According to PBE0-D3(BJ)/SMD//B3LYP-D4, the aqueous hydrolysis of [B(OH)F2-F]⁻ at its B–F bond with the help of HF (dissociative mechanism, 3 additional explicit waters, etchant concentration 1 mol/L) (remark: this method missed its lab check; rough, as its top isn't a saddle) has a Gibbs energy barrier at 25 °C (largest rise from the reactants or any minimum reached first) of 81.5 kJ/mol and a log10 of the Eyring rate per bond in s⁻¹ (25 °C, 1 mol/L of etchant) of -1.5. According to r2SCAN-D4/SMD//B3LYP-D4, the aqueous cleavage of the Si-O bond of Si(OH)2-O in the ring Si(OH)2O(SiH2O)3 (a cluster model of SiO2) by water (associative mechanism, in pure water, 3 extra water molecules treated explicitly) (remark: this method missed its lab check) has a Gibbs energy barrier at 25 °C (largest rise from the reactants or any minimum reached first) of 76.1 kJ/mol and a log10 of the Eyring rate per bond in s⁻¹ (25 °C, in pure water) of -0.5.